Compound	Symmetry	Case	Method	Remark	Result
S-doped wurtzite ZnO (8.33% anion substitution)	-	stress-free, Zn48O44S4 cell	r2SCAN+rVV10	-	crystallographic density 5.627 g/cm3; effective polar-mode frequency perpendicular to the c-axis 390 cm-1; effective polar phonon frequency parallel to c 371 cm-1
beta-Ga2O3	C2/m	vanadium (V, which isn't a vacancy) on Ga's site, on the Ga site with 6 O neighbours at a mean 2.00 Å, net spin 0 μB at charge +2 and 1 μB at charge +1, in a metastable form at charge +2	r2SCAN	such values missed their lab check	free-to-bound emission linewidth at 0 K (electron capture in charge state +2) 0.53 eV
wurtzite GaN	P63mc	B on Ga's site next to a vacancy of Ga, in its lowest form at each charge	DD-r2SCAN	the spin is unsure; not checked against measurements	lowest principal elastic dipole moment at charge 0 (positive sign: defect expands the lattice) -14.4 eV; middle principal value of the elastic dipole tensor P_ij at q = 0 (positive = expands the crystal) -13.9 eV; P_1 in the 0 charge state (elastic dipole principal values ordered P_1 ≥ P_2 ≥ P_3, positive for dilatation of the crystal) -7.9 eV
a-InZnO (In:Zn = 1:5)	-	O atom (neighbours Zn at 1.96 Å (which has 4 O), Zn at 1.98 Å (5 O), In at 2.13 Å (5 O), Zn at 2.23 Å (4 O)), defect-free, quenched sample 2, 1 eV broadening, energy scale calibrated to ZnO's measured peak	r2SCAN with half a core hole	not checked against measurements; a learned potential made the glass	oxygen K-edge photoabsorption cross section at peak 1 of 3 0.94 Mb; O K-edge XAS intensity at the top of peak 2 of 3 (as a cross section) 1.02 Mb; O K-edge XANES intensity at the top of peak 3 of 3 (as a cross section) 0.60 Mb
V2AlC	P63/mmc	Ag migration by the interstitial mechanism	PBEsol on r2SCAN geometries	not checked against measurements	barrier to migration parallel to the (001) plane 0.31 eV; upper bound on the 3D migration barrier 7.76 eV; highest saddle-point energy along the Ag diffusion path relative to bulk Ag 4.03 eV
α-cristobalite SiO2(101) surface with 4.9 single silanol groups per nm²	-	band of the antisymmetric deformation of CH3 bonded to Si (6 modes per cell) at the reacting site before the step O-SiMe3* + GaMe3 → O-GaMe2* + SiMe4 (earlier: SiMe3(NMe2) binds at O-H and loses NMe2 as HNMe2), 1.6 nm² cell	rev-vdW-DF2	not checked against measurements	out-of-plane IR intensity per cell 8.7 km/mol
hydroxylated monoclinic HfO2(-111), with 2.3 terminal OH, 2.3 bridging OH and 2.3 H2O per nm²	-	surface O atom (bonded to H and 3 Hf; 1.6 Å below the adsorbate-free surface's top heavy atom) beside reacted NF3 (split into FNO (with O from the slab, with no bond to the surface) and 2 × F (on Hf)), coverage 0.76 per nm²	r2SCAN on r2SCAN+rVV10 geometries	other products may be lower	Bader charge on O in the ground state -1.37 e; net Bader charge of the core-ionized oxygen atom, core-hole charge included -1.01 e
molybdenite (MoS2)	P6_3/mmc	Cl_S–N_S center, 2H polytype, at the measured lattice, charge 0	r2SCAN	-	3-atom average of the Mo net atomic charge (Bader) at 1.8 Å from the defect center 1.42 e; 5-atom average of the S net atomic charge (Bader) at 3.4 Å from the defect center -0.64 e; 6-atom average of the S net atomic charge (Bader) at 3.7 Å from the defect center -0.62 e; 5-atom average of the Mo net atomic charge (Bader) at 4.9 Å from the defect center 1.25 e